Computed values

crystal	system	theory	remark	result
molecule of O2 occupying an interstice of a low-density amorphous InGaZnO4 network (mass density 5.53 g/cm³)	site: beside a void, form at q = 0: triplet O2, metal bonds: none on either O, E_C − E_F = 0 eV, reference: O2(g)	HSE06 (relaxed in HSE06)	a learned potential made the glass; not checked against measurements, and a related check on crystals missed; without dispersion; one site in one model; includes a lasting rearrangement of the glass	formation energy (charge -1) -0.02 eV; formation energy (charge -2) -0.07 eV
O_i defect in amorphous In-Ga-Zn oxide, cation ratio In:Ga:Zn = 3:2:1	peroxide site, bond lengths at q = 0: O–In 2.10 and 2.12 Å on one end, O–Zn 2.18 Å and O–In 2.21 Å on the other, E_F = E_C, μ_O = ½E(O2)	DFT-r2SCAN	a learned potential made the glass; not checked against measurements, and a related check on crystals missed; a single hole may be bound too weakly; one site in one model; a lower form of another sort isn't counted	formation energy (charge -1) 0.25 eV
MoCl2* on Si-terminated t-MoSi2(112)	-	r²SCAN+rVV10//rev-vdW-DF2	the same calculation in rev-vdW-DF2 missed its lab check	formation energy (against Mo(s), HCl(g) and H2(g)) -3.07 eV
MoCl adsorbed on Mo/N-terminated β-Mo2N(001)	-	RPBE//rev-vdW-DF2	the same calculation in rev-vdW-DF2 missed its lab check	formation energy (against Mo(s), HCl(g) and H2(g)) -0.08 eV
N occupying the oxygen site in amorphous 2:1:2 In-Ga-Zn oxide	where the host O had bonds of 1.97 Å to Zn and 2.04 and 2.09 Å to In, Fermi level at the bottom of the conduction band, with respect to 1/2 N2 and 1/2 O2	DFT-r2SCAN	a learned potential made the glass; not checked against measurements, and a related check on crystals missed; one site in one model	formation energy (charge +1) 5.08 eV
cyclo[C(CCH)CCHCHCH](ads) on Rh(211)	-	rev-vdW-DF2	this method missed its lab check	formation energy (against CH4(g) and H2(g)) 6.43 eV
single Ti vacancy in amorphous Ru50Ti50	mean across local environments, one per site	RPBE on r²SCAN geometries	not checked against measurements; a learned potential made the glass; only 1 site gave a value; sites were chosen for an easy hop of the host's atom	formation energy (against bulk Ti) 2.06 eV
adsorbed Ru(C2H5) on Ru(0001)	-	rev-vdW-DF2	this method missed its lab check	formation energy (against Ru(s), CH4(g) and H2(g)) 2.01 eV
Ti(CH2)(CH3)Cp2 adsorbed on Si-terminated C49-TiSi2(021) (axes a < c < b)	-	optB88-vdW//rev-vdW-DF2	the same calculation in rev-vdW-DF2 missed its lab check	formation energy (against Ti(s), CH4(g) and H2(g)) 9.90 eV
Al(C2H5)(hfac) adsorbed on Al-terminated θ-CuAl2(001)	hfac: hexafluoroacetylacetonate	rev-vdW-DF2	this method missed its lab check	formation energy (against Al(s), CH4(g), H2O(g), HF(g) and H2(g)) 6.98 eV
TiCl adsorbed on the (110) facet of Al3Ti with Al as the terminating layer	-	r²SCAN+rVV10//rev-vdW-DF2	the same calculation in rev-vdW-DF2 missed its lab check	formation energy (against Ti(s), HCl(g) and H2(g)) -1.92 eV
interstitial O near the interface of SiO2 on Si(001) under 1.5% biaxial compression	6.0 Å into the amorphous SiO2 from interface 1, bonded to 2 Si at charge 0, bonded to 2 Si at charge -2, Fermi level at the VBM of Si, against O2 molecules	HISS	one site in one model; the defect moves or rebonds away from this site; not checked against measurements	formation energy (charge 0) 1.17 eV